First-principles data

Task: estimate the AM05 result for the scandium yttrium nitride Sc2YN3 in I4/mmm, #139 (remark: doubtful: it includes the strain energy of another functional's geometry).
Answer: formation energy -2.05 eV per atom

Q: What does rev-vdW-DF2 give for InBN2 in P-62m?
A: The volume is 12.4 Å³ per atom.